m-hafnia, O–W defect pair (O_i–W_Hf), charge +1, spin 1/2, about C1 symmetry, nucleus: Hf with 8 O at 2.05 to 2.36 Å, 2.11 Å from the atom with the most spin by PBEsol on HSE06 geometries (remark: this charge is never the stable one) -> net spin within the atom's Voronoi cell -0.010 electrons
α-quartz silica, Sn–Mg defect pair (Sn_Si–Mg_Si), charge -1, spin 1/2, about C1 symmetry, nucleus: Si with 4 O at 1.60 to 1.62 Å, 4.62 Å from the atom with the most spin by r2SCAN on HSE06 geometries (remark: HSE06, which gave the structure, may spread the hole too far) -> net spin within the atom's Voronoi cell 0.000 electrons
ordered Hf0.5Zr0.5O2 [Pc, monoclinic], Ti–C defect pair (Ti_Hf–C_O), polar orthorhombic phase, Hf and Zr in alternate (001) planes, charge +1, spin 1/2, on the O site with 2 Hf and 1 Zr at a mean 2.11 Å, about C1 symmetry, nucleus: Zr with 6 O at 2.03 to 2.28 Å and 1 C at 2.59 Å, 2.59 Å from the atom with the most spin by DD-PBE0 on HSE06 geometries (remark: this charge is never the stable one) -> net spin within the atom's Voronoi cell 0.087 electrons
zinc-blende GaAs [F-43m], interstitial Ta, charge +2, spin 3/2, about Td symmetry, nucleus: Ga with 4 As at 2.45 to 2.46 Å, 8.39 Å from the atom with the most spin, mean of 24 alike by DD-PBE0 on HSE06 geometries -> net spin within the atom's Voronoi cell 0.002 electrons